HSEsol run on BiAl₈Cd₈Sb₇Te₈ (P1) finished: theoretical band gap in the presence of spin-orbit coupling = 1.37 eV, volumetric mass density = 5.32 g/cm3, decomposition energy ΔEd (compound minus competing phases) = 14 meV atom⁻¹
r²SCAN run on CdHg₂SeS₂ (Cm) finished: shear modulus of elasticity = 15 GPa, Young's modulus = 41 GPa
r²SCAN (on a learned potential's structures, which DFT didn't relax again where its forces were small, with any size correction from that potential's own relaxations) run on Sn₂Ho₂O₇ pyrochlore finished: migration energy Em of H_i along the easiest route = 0.554 eV
HSE run on Al₈CuAg₇O₁₆ (P6̄m2) finished: theoretical band gap in the presence of spin-orbit coupling = 2.75 eV, volumetric mass density = 6.15 g/cm3, decomposition energy ΔEd (compound minus competing phases) = 16 meV atom⁻¹
r²SCAN+rVV10 run on GaCu₂Sc₃(112̄0) slab (P3̄m1) finished: γ_surf = 1.57 J m-2
r²SCAN+rVV10 run on Sc3AlSi2 (Cmcm) finished: net magnetic moment μ = 0.00 Bohr magnetons per atom
r²SCAN run on MoCoB (Pnma), (001) surface, no spin finished: γ_surf = 3.69 J m-2
r²SCAN run on RuCa₂Si₂ (C2/m) finished: incompressibility = 65 GPa